triclinic C₁₆H₁₂Cl₂HgN₄O₂ in No. 2; r2SCAN+rVV10; electron DOS mass m_de: 3.1 m_e; 300 K effective density of conduction-band states N_C: 1.3e+20 cm^-3; splitting between the lowest and second-lowest conduction bands: 0.07 eV; m_h*: 5.3 m_e; m*_DOS,h: 5.6 m_e; effective density of states for holes at T = 300 K: 3.3e+20 cm^-3
triclinic sodium iron oxide (Na₇Fe₃O₈) in No. 2; r2SCAN+U; electron DOS mass m_de: 0.63 m_e; 300 K effective density of conduction-band states N_C: 1.2e+19 cm^-3; spacing of the two lowest conduction bands in the spin channel of the CBM: 0.25 eV; m*_DOS,h: 15 m_e; effective density of states for holes at T = 300 K: 1.5e+21 cm^-3; energy separation to the next valence band of the same spin: 0.06 eV
triclinic C₁₅H₁₈N₄ in No. 2; r2SCAN+rVV10; electron DOS mass m_de: 7.9 m_e; 300 K effective density of conduction-band states N_C: 5.5e+20 cm^-3; splitting between the lowest and second-lowest conduction bands: 0.08 eV; m_h*: 6.1 m_e; m*_DOS,h: 4.7 m_e; effective density of states for holes at T = 300 K: 2.6e+20 cm^-3
Ba4RuRe2O12 in R-3m; r²SCAN; electron DOS mass m_de: 3.7 m_e; 300 K effective density of conduction-band states N_C: 1.8e+20 cm^-3; splitting between the lowest and second-lowest conduction bands: 0.16 eV; m_h*: 1.9 m_e; m*_DOS,h: 13 m_e; effective density of states for holes at T = 300 K: 1.1e+21 cm^-3
monoclinic Ga₂S₃; r²SCAN; electron DOS mass m_de: 0.28 m_e; 300 K effective density of conduction-band states N_C: 3.8e+18 cm^-3; splitting between the lowest and second-lowest conduction bands: 0.59 eV; m_h*: 1.3 m_e; m*_DOS,h: 2.5 m_e; effective density of states for holes at T = 300 K: 1e+20 cm^-3
half-Heusler ScNiSb in F-43m; r²SCAN; electron DOS mass m_de: 2.6 m_e; 300 K effective density of conduction-band states N_C: 1.1e+20 cm^-3; splitting between the lowest and second-lowest conduction bands: 1.49 eV; m_h*: 0.42 m_e; m*_DOS,h: 1.4 m_e; effective density of states for holes at T = 300 K: 4e+19 cm^-3
triclinic Mn5 O14 Si4 in No. 2; r2SCAN+U; electron DOS mass m_de: 12 m_e; 300 K effective density of conduction-band states N_C: 1e+21 cm^-3; spacing of the two lowest conduction bands in the spin channel of the CBM: 0.00 eV; m*_DOS,h: 17 m_e; effective density of states for holes at T = 300 K: 1.8e+21 cm^-3; energy separation to the next valence band of the same spin: 0.01 eV
monoclinic Mg1 O21 P6 Ta2 in No. 14; r²SCAN; electron DOS mass m_de: 6.3 m_e; 300 K effective density of conduction-band states N_C: 3.9e+20 cm^-3; splitting between the lowest and second-lowest conduction bands: 0.00 eV; m_h*: 7.2 m_e; m*_DOS,h: 11 m_e; effective density of states for holes at T = 300 K: 8.9e+20 cm^-3